formula & case & method & remark & log10 uptake rate on W(110) minus log10 uptake rate on Si₃N₄ at 350 °C \\
\hline
bare W(110) vs. amorphous Si₃N₄ (4.3 nm⁻² NH₂, 4.3 nm⁻² NH) & initial uptake of HfCl4 after the inhibitor butanoic acid (100 Pa; a layer with a one-molecule gap in each cell wherever it stays), partial pressure of the precursor: 10 Pa & transition-state theory on optB88-vdW//r2SCAN+rVV10 (no better than guessing on published processes) & r2SCAN+rVV10 missed its lab check on sticking probabilities; first steps on ideal surfaces, not a film's selectivity; one patch of a glass that a learned potential made; the slab has a lower form; this approach missed its lab check on selectivity; uptake on W(110) is rough & 5.4 \\